Simulation summary

a diyttrium carbide electride(11-20) slab (space group R-3m) (t_film = 5.4 Å) was studied in GGA-PBE, where its surface energy equals 1.38 J/m2.
tantalum niobium germanide (Ta₂NbGe₆) (space group C222) was studied in GGA-PBEsol, where its E_f equals -0.37 eV atom⁻¹.
Within r²SCAN, the (010) face of Ti-Ta-Al compound TiTaAl₄ (space group Amm2) (t_film = 5.8 Å) is found to have an electronic DOS in a window of about ±0.2 eV centered on the Fermi energy of 0.533 states/eV per atom.
Within GGA-PBE, a two-dimensional structure of Sn₄S₅Te₂Se is found to have an electronic DOS in a window of about ±0.4 eV centered on the Fermi energy of 0.163 states/eV per atom and a mixing energy relative to isostructural Sn₄S₅Se₃ and Sn₄S₅Te₃ sheets of 8.852 meV atom⁻¹.
an α-quartz silicon dioxide(0001) slab (t_film = 7.3 Å) was studied in HSE06@PBE, where its theoretical band gap equals 5.55 eV. Measurements on bulk SiO2 (quartz, P3121) find a band gap of 9.0 eV (approximate).
the Ru-Rh-Al compound RuRh₃Al₄ (space group Im-3m) was studied in PET-MAD-S 1.6 (machine-learned potential), where its E_f equals -1.09 eV atom⁻¹.
Within GGA-PBEsol, the (10-10) face of Au-Cu-Sn compound AuCuSn₂ (space group P-3m1) (t_film = 14.9 Å) is found to have an electronic DOS in a window of about ±0.2 eV centered on the Fermi energy of 0.415 states/eV per atom.
the Co-Cu-Al compound CoCuAl₂ (space group Pmn2₁) was studied in GGA-PBEsol, where its volume equals 12.3 A^3/atom.
The (0001) face of Ir-Pt compound Ir₃Pt (space group P6₃/mmc) (t_film = 9.0 Å) was studied in GGA-PBEsol, where its WF equals 5.66 eV.
A two-dimensional structure of Pt₃Se₄Te₂ (space group P3m1) (2 layers thick) was studied in PBE+D3(BJ), where its electronic DOS in a window of about ±0.2 eV centered on the Fermi energy equals 0.305 states/eV per atom.
A neutral germanium vacancy in GeO₂ (germanium oxide) (space group I4₁/amd) (supercell size: 30 atoms, chemical potential limit: Ge-rich) was studied in PET-OMat-S (machine-learned potential), where its defect formation energy equals 10.61 eV.
Within PBE+D3, a neutral aluminum vacancy (site 1 of 2) in ordered In₀.₆Al₀.₄P (space group Cm) (pure-element reservoirs, 30-atom supercell) (remark: doubtful: it includes the strain energy of another functional's geometry) is found to have a defect formation energy of 4.88 eV.